First-principles data

crystal & system & functional & remark & result \\
\hline
2×1-reconstructed Si(100) with both atoms of each dimer terminated by one H apiece & reaction Si-H* + Ru(PhEt)(Et-chd) → Si-Ru(Et-chd)(PhEt·H)* (Ru(PhEt)(Et-chd) = (1-ethyl-1,4-cyclohexadiene)(ethylbenzene)ruthenium), 1.18 nm² supercell & r²SCAN+rVV10 & the path runs on past a lower product & newly formed H-C bond length in the product 1.18 Å; newly formed Ru-Si bond length in the product 2.51 Å \\
β-Si3N4(0001) with 6.0 OH and 6.0 NH per nm² & reaction Ru(PhEt)(Et-chd) → RuC8H12(H)* + C8H10* (addition of the surface's N-H to its Et-chd ligand and its Ru, with what it took from the surface in brackets, in which further bonds part too; Ru(PhEt)(Et-chd) = (1-ethyl-1,4-cyclohexadiene)(ethylbenzene)ruthenium), 1.50 nm² cell & r²SCAN+rVV10 & other bonds change too; the path runs on past a lower product; the slab has a lower form & newly formed H-C bond length in the product 1.09 Å; newly formed Ru-N bond length in the product 2.43 Å \\
a-Ta$_2$O$_5$ slab with 4.7 surface OH per nm² & reaction O-H* + Mo(C6H6)2 → O-Mo(C6H6)(C6H6·H)*, 1.27 nm² supercell & r²SCAN+rVV10 & one patch of a glass that a learned potential made; the slab has a lower form & newly formed H-C bond length in the product 1.09 Å; newly formed Mo-O bond length in the product 2.13 Å \\
otherwise H-passivated 4H-SiC(11$\bar{2}$0) & reaction NH2* → NH* + H* (decomposition of an adsorbed fragment; the group's H moves to a surface C atom that is bonded to its site) at two bonded surface atoms (Si-NH2 and bare C), 1.07 nm² surface cell & r²SCAN+rVV10 & - & new H-C bond length in the product 1.10 Å \\